{"compound": "InGaZnO₄ in the amorphous state", "system": "Zn atom (bonded to 5 O; to 6 O without the defect; 2.32 Å from the defect) at an O vacancy holding one H (charge +1; as H on metal; the missing O was bonded to 2 In, 1 Ga and 1 Zn; nearest metals Ga at 2.0 Å, In at 2.3 Å, Zn at 2.3 Å, In at 2.4 Å and Zn at 3.3 Å)", "method": "HSE06 on r2SCAN geometries", "remark": "such values missed their lab check; a learned potential made the glass", "⁶⁷Zn quadrupole coupling constant (C_Q) [MHz]": 15.9}